Calculated properties

formula; symmetry; system; method; unrelaxed formation energy [eV]; change of net moment [μB]
S1 Se3 Zn4; P-43m; neutral missing S atom, S-rich conditions; r²SCAN; 4.59; 0.0
B2 Fe1 W2; P4/mbm; neutral missing B atom, B-rich conditions; r²SCAN; 1.45; 0.2
Ag10 Ca1 Pd2; Fmmm; neutral missing Ag atom, Wyckoff position 8d at (0.25, 0, 0.25), in the Ag-rich limit; r²SCAN; 0.95; 0.0
Zr5Ga2C3; R-3m; neutral Ga vacancy, Ga-rich; r²SCAN; 2.64; 0.1